Simulation summary

rev-vdW-DF2 run on the reaction Rh(hfac)(CO)2* → Rh(hfac)(CO)* + CO* on Rh(211) precovered with 5.6 CO per nm², 1.78 nm² cell, hfac: hexafluoroacetylacetonate finished: TS Rh···C distance (bond cleavage) = 2.44 Å, rigid-slab imaginary frequency at the first-order saddle point, given as a positive number = 127 cm⁻¹, net adsorbate charge at the transition state from Bader analysis = -0.92 e, ΔE_ZPE‡ for the forward reaction = -0.04 eV